Simulation summary

We ran hybrid DFT (HSE06) on an isolated sheet of ordered W0.5Mo0.5Se1.5S0.5 (remark: doubtful) and found that its conduction band minimum below the vacuum level is 3.83 eV. When BrIn2P (R3m, No. 160) is calculated with HSE06@PBE, the computed E_gap is 1.65 eV. When FeGeMn (P6_3/mmc, No. 194) is calculated with DFT (PBEsol), the V/N is 11.8 Å^3/atom. When ordered Si1.5Ge0.5C (P3m1, No. 156) (under 1.5 GPa) is calculated with rev-vdW-DF2, the lattice parameter along the a axis is 3.019 angstrom, the c-axis lattice parameter is 20.83 angstrom, the ρ is 3.654 g/cm3, the avg. NN distance r_NN is 1.974 angstrom, the minimum first-shell distance around Si is 1.857 angstrom and the longest Si–neighbour distance in the first coordination sphere is 1.900 angstrom. When rock salt lead selenide ((111) in-plane biaxial strain of -0.5%) is calculated with PW91, the computed E_gap is 0.18 eV. In experiments on unstrained PbSe (cubic, Fm-3m), the band gap is 0.27 eV (300 K). When an isolated sheet of indium monoselenide is calculated with DFT (PBEsol), the conduction band minimum below the vacuum level is 4.48 eV. When Al6CoIr3 (P3m1, No. 156) is calculated with DFT (r2SCAN) (remark: doubtful: it includes the strain energy of another functional's geometry), the E_form is -0.75 eV atom⁻¹. When Bi2CaMg2 (P-3m1, No. 164) (uniaxial [0001] strain of +3%, laterally clamped) is calculated with r2SCAN+D3(BJ), the electron effective mass is 0.07 m_0. When Ti4Ta3VC8 (C2/m) (+2.4% uniaxial strain along [001]) is calculated with rVV10 (remark: doubtful: the average over energy may be far from the value at the Fermi level itself, and can even change the other way), the density of states within about 0.4 eV of the Fermi energy is 0.358 states/eV per atom. We ran DFT (PBEsol) on Lu2Ru3Fe3Si4 (P2/m) and found that its Lu-site bond length averaged over the 20 nearest neighbours is 3.184 angstrom. When As2CoLi2Mn (P-4m2, No. 115) (uniaxial strain ε = -1.6% along [100]) is calculated with DFT (PBE) (remark: doubtful), the c-axis lattice parameter is 6.285 angstrom, the ρ is 5.146 g/cm3, the avg. NN distance r_NN is 2.494 angstrom, the minimum first-shell distance around Li is 2.687 angstrom, the longest Li–neighbour distance in the first coordination sphere is 2.850 angstrom and the mean transverse strain ε_trans is 0.414 %. We ran GW (G0W0@LDA) on GeO4Zr (P-4m2, No. 115) (keeping the HfZrO4 lattice) and found that its computed E_gap is 0.73 eV. We ran DFT (PBEsol) on Li6CoSn2 (P-62m) (on the lattice of Li6CoBi2) and found that its near-E_F spin polarization is -62.40 % and its largest on-site spin moment is 1.429 μ_B. When Br4CaCd (P2/m, No. 10) (uniaxial strain ε = +3% along [001]) is calculated with PBE+D3(BJ), the static relative permittivity is 7.2. We ran DFT (r2SCAN) on ordered MgS0.75Te0.25 (Pm, No. 6) (uniaxial strain ε = +0.75% along [010]) and found that its longest S–neighbour distance in the first coordination sphere is 2.493 angstrom and its mean transverse strain ε_trans is -0.281 %. When an isolated sheet of ordered TiS1.5Se0.5 is calculated with hybrid DFT (HSE06), the computed E_gap is 1.15 eV.